Calculated properties

## Ge2 Lu1 Mn2 in I4/mmm, tetragonal, (100) face, 3.8 Å thick
r2SCAN results
density of states within about 0.2 eV of the Fermi level: 0.471 states/eV per atom
spin polarisation near the Fermi level: 5.35 %
largest spin moment on one atom: 3.885 μB

## Ge2 Hf3 Ni1 in Pnma, orthorhombic, (100) face, 10.6 Å thick
HISS results
remark: doubtful: it includes the strain energy of another functional's geometry
surface energy: 2.04 J/m²